Ba2Ir5B4 [Fmmm] by r2SCAN => total magnetic moment per atom 0.00 μB per atom
LiFeSi [P21/m] by r2SCAN => total magnetic moment per atom 0.00 μB per atom
Ba2Mg6Pb3 [P-62m] by r2SCAN => total magnetic moment per atom 0.00 μB per atom
Nb2V3Si4 [P21/c] by r2SCAN (remark: the magnetic order is undecided) => total magnetic moment per atom 0.00 μB per atom
Sr6ScGa(BO3)6 [R-3] by HSE06 => total magnetic moment per atom 0.00 μB per atom
zirconium molybdate [C2/m] by r2SCAN+rVV10 => total magnetic moment per atom 0.00 μB per atom
CrB [Cmcm] by r2SCAN => total magnetic moment per atom 0.00 μB per atom
Sr2Mg2Sb3 [C2/m] by r2SCAN+rVV10 => total magnetic moment per atom 0.00 μB per atom
Rb3NaTe2 [Ibam] by HSE06 => total magnetic moment per atom 0.00 μB per atom
Ba3In2O5Cl2 [I4/mmm] by r2SCAN+rVV10 => total magnetic moment per atom 0.00 μB per atom
Sc2TaCo3 [P-3m1] by r2SCAN+rVV10 => total magnetic moment per atom 0.36 μB per atom
Na2HgGeO4 [I-4] by r2SCAN => total magnetic moment per atom 0.00 μB per atom
RuBe4 [Cmcm] by r2SCAN => total magnetic moment per atom 0.00 μB per atom
CrB-type YGe by optB86b-vdW => total magnetic moment per atom 0.00 μB per atom
Y4CuI5 [C2/m] by HSE06 => total magnetic moment per atom 0.00 μB per atom
Ba3HfTa4O15 [Pc] by r2SCAN => total magnetic moment per atom 0.00 μB per atom
LuCd4O(BO3)3 [Cm] by r2SCAN => total magnetic moment per atom 0.00 μB per atom
barium metaniobate [Pbam] by r2SCANh => total magnetic moment per atom 0.00 μB per atom
Rb2PtO2 [Immm] by r2SCAN => total magnetic moment per atom 0.00 μB per atom
lanthanum heptatantalate [P-6c2] by r2SCANh => total magnetic moment per atom 0.00 μB per atom
Sr2Fe3Sb(PO4)6 [R3] by r2SCAN+U+rVV10 => total magnetic moment per atom 0.14 μB per atom
SrNb4VO12 [P1] by r2SCAN+U => total magnetic moment per atom 0.00 μB per atom
Ag2Ga2Se3S [C2] by HSE06 => total magnetic moment per atom 0.00 μB per atom
V5P2N [Pbam] by r2SCAN => total magnetic moment per atom 0.00 μB per atom
ZnNi2O4 [I41/a] by r2SCAN => total magnetic moment per atom 0.29 μB per atom
PbY2Te4 [P2/m] by r2SCAN+rVV10 => total magnetic moment per atom 0.00 μB per atom
HoPtIn [P-62m] by r2SCAN (remark: 4f moments left out) => total magnetic moment per atom 0.00 μB per atom
Sb16Se3 [R-3m] by r2SCAN+rVV10 => total magnetic moment per atom 0.00 μB per atom
CaGa2I6 [R3] by r2SCAN+rVV10 => total magnetic moment per atom 0.00 μB per atom
Bi3Cu2Sb3O14 [R-3m] by r2SCAN+rVV10 (remark: the magnetic order is undecided) => total magnetic moment per atom 0.09 μB per atom
MnAs2O6 [P-31m] by r2SCAN+U => total magnetic moment per atom 0.00 μB per atom
ThCu2As2 [Pnma] by r2SCAN => total magnetic moment per atom 0.00 μB per atom